Calculations on SrIrF6·2H2O in P21/c with r2SCAN shifted to the HSE06 gap yield a calculated absorption onset relative to the band gap of 0.08 eV, a lowest photon energy with direct absorption coefficient α_dir ≥ 10 μm⁻¹ of 5.91 eV, an α_direct at λ = 589 nm of 0.00 per μm and a η_max of an ideal 0.5 μm thick solar cell (direct transitions only) of 4.9 %.

With r²SCAN, we obtain for Au3O2(CO3)2 in P21/c a second-order elastic constant C11 of 58.3 GPa, a second-order elastic constant C12 of 41.9 GPa, a second-order elastic constant C13 of 58.2 GPa, a second-order elastic constant C22 of 92.9 GPa, a second-order elastic constant C23 of 49.5 GPa and a second-order elastic constant C33 of 95.0 GPa.

Calculations on CaNi2B2 in C2/c with r²SCAN yield an imaginary dielectric function ε2 (interband only) at 0.5 eV of 52, an imaginary dielectric function ε2 (interband only) at 0.75 eV of 46, an imaginary dielectric function ε2 (interband only) at 1 eV of 38, an imaginary dielectric function ε2 (interband only) at 1.25 eV of 24, an imaginary dielectric function ε2 (interband only) at 1.5 eV of 19 and an imaginary dielectric function ε2 (interband only) at 2 eV of 15.

With r²SCAN, we obtain for YCu2ScO2Se2 in P4mm (remark: elastically unstable) a crystal density of 6.01 g cm⁻³.